Computed values

formula  case  functional  Rh–Cl separation for the bond that undergoes scission in the reaction [Å]  Rh–Cl Mayer BO (bond cleaved in the reaction)  H–Si separation for the bond that undergoes scission in the reaction [Å]  H–Si Mayer BO (bond cleaved in the reaction)  distance between the Rh and Si atoms that become bonded in the reaction [Å]  rhodium-silicon bond order from Mayer analysis for the bond that the reaction forms
post-reaction complex of the silylation RhCl3 + SiH2Cl2 → Rh(SiHCl2)Cl2 + HCl in the gas phase  calculated as a singlet  ωB97X-D3(BJ)  2.43  0.49  3.69  0.00  2.22  1.03